Calculated properties

Q: What does PBEsol+DMFT give for an ultrathin sheet of NiSeS (R-3m) (1-layer)?
A: The maximum dynamically screened moment of a d shell in the paramagnetic state is 0.136 μ_B, the max. d-shell μ_inst is 1.100 μ_B and the m*/m_band is 1.236.

Q: What does PBEsol+DMFT give for a neutral I interstitial in TlMnAsI6 (P312) (27-atom cell)?
A: The maximum dynamically screened moment of a d shell in the paramagnetic state is 4.836 μ_B and the max. d-shell μ_inst is 4.853 μ_B.